Computed values

Ge-substituted rutile TiO₂ (1 Ge_Ti per 8-f.u. cell), film orientation: (101), in-plane lattice: clamped to IrO₂, space group: P1̄, axes: ideal rutile cell; r²SCAN+rVV10 (remark: this method missed its lab check; r2SCAN+rVV10 missed a lab check of how strain shifts anatase's soft mode; undoped rutile TiO2 comes out much too soft); soft-mode frequency along a 84 cm-1; soft-mode frequency along b 84 cm-1; soft-mode frequency along c 110 cm-1; soft-mode share of the ionic permittivity along a 0.27; soft-mode share of the ionic permittivity along b 0.12; soft-mode share of the ionic permittivity along c 0.40
reaction (Cp)* → CHCHCHCHCH* on Ni/Si-terminated NiSi(111); RPBE//rev-vdW-DF2 (remark: not checked against measurements); reaction energy (each species adsorbed separately) 0.47 eV